We ran DFT-PBEsol on Rb₂TeSeS₄ [P1] ([001] axis strained uniaxially by -2.4%) and found that its volume per atom is 30.1 A^3/atom.

When LaY3Si4 [Amm2] (Amm2 order with 50% unlike pairs) is calculated with PET-OMAD-S (machine-learned potential), the volume per atom is 22.1 A^3/atom.